Computed values

| Compound | Symmetry | System | Theory | Remark | Electron work function [eV] |
|---|---|---|---|---|---|
| Hf2CoAu | P21/m | (100) surface, 10.0 Å film | DFT-LDA | - | 4.18 |
| Ti6Co5Cu | Immm | (001) surface, 18.8 Å film | r²SCAN | doubtful | 4.18 |
| Bi2HfP2Ti3 | P3m1 | (11-20) facet, film 5.5 angstroms in thickness | GGA-PBEsol | - | 4.25 |
| Au5Zn2 | C2/c | (001) surface, 7.3 Å film | GGA-PBEsol | - | 5.01 |
| CaLa2Pt2 | P4/mbm | (100) facet, film 11.9 angstroms in thickness | r2SCAN+SOC | - | 2.76 |
| Au2In2La | I4/mmm | (100) facet, film 8.7 angstroms in thickness | GGA-PBEsol | - | 4.09 |
| eta-trimanganese dinitride | I4/mmm | (101) facet, film 8.2 angstroms in thickness | GGA-PBEsol | not the ground state; doubtful | 4.41 |
| S2Se2SnV | P2/m | 2D sheet, number of layers: 2 | DFT-LDA | doubtful | 5.86 |
| FeNiPt | C2 | (001) facet, film 10.6 angstroms in thickness | HSE | doubtful: the run may have ended in a false, metastable or unconverged electronic or spin state | 4.64 |
| ordered Ta0.8Nb0.2Ir | P4/mmm | (101) facet, film 11.3 angstroms in thickness | rev-vdW-DF2 | - | 4.59 |
| Hf2CrN3 | I4/mmm | (001) surface, 19.7 Å film | HSE | doubtful | 1.71 |
| Nb4B2SnAs | P-6m2 | (11-20) surface, 8.3 Å film | SOGGA | - | 3.93 |
| Al3Ca3Sn2Zn | P-62m | (10-10) facet, film 12.6 angstroms in thickness | DFT-LDA | - | 3.19 |
| C2N2TaZr3 | R-3m | (11-20) facet, film 8.0 angstroms in thickness | GGA-PBEsol | - | 3.15 |
| Hf3RhAu2Al3 | P-62m | (10-10) surface, 5.8 Å film | vdW-DF-cx | - | 3.23 |
| Ni4Sn2Sr | I4/mcm | (101) facet, film 5.5 angstroms in thickness | GGA-PBEsol | - | 3.74 |
| Mo3S10Ta2 | Cm | 2D sheet, number of layers: 1 | rev-vdW-DF2 | - | 5.97 |
| InPd4Sb3 | Imm2 | (010) facet, film 11.2 angstroms in thickness | r2SCAN+rVV10 | - | 5.05 |
| Mg4NbRh5 | P4/mmm | (110) surface, 8.8 Å film | HSE | - | 4.36 |
| KAu3Sn3 | Pmmn | (100) surface, 7.0 Å film | r²SCAN | - | 3.64 |
| CaGePtSi2 | I4mm | (100) facet, film 10.7 angstroms in thickness | r²SCAN | - | 4.08 |
| HfNb2Se6 | - | 2D sheet | optB88-vdW | - | 5.34 |
| Ta8Zn | - | (110) film, about 14 Å thick, with Ti for the outermost Ta | GGA-PBEsol | - | 4.23 |
| CZnZr2 | - | (001)-cut slab, about 9 Å thick, orientation given in the ordered crystal's axes, with lithium in place of the outermost zinc | r²SCAN | - | 3.49 |
| Sc3TiIr4 | P4/mmm | (110) surface, 10.9 Å film | r2SCAN+SOC | - | 4.20 |
| MgPt2Si2Y | P-3m1 | (11-20) facet, film 4.2 angstroms in thickness | r2SCAN+SOC | - | 4.16 |
| BPSi2 | I-42d | (110) facet, film 12.3 angstroms in thickness | DFT-LDA | - | 4.98 |
| GaRu4Sc5 | P4/mmm | (110) facet, film 9.1 angstroms in thickness | HISS | - | 4.01 |
| NbNi2SeTe2 | P2_1/m | 2D sheet, number of layers: 1 | rVV10 | - | 4.80 |
| PtAu4 | I4/m | (101) surface, 10.3 Å film | GGA-PBEsol | - | 5.30 |
| AsCoNi | P-62m | (10-10) facet, film 20.8 angstroms in thickness | SG4 | - | 4.69 |
| delafossite AgAlO2 | R-3m | (10-10) surface, 5.0 Å film | r2SCAN+rVV10 | - | 4.97 |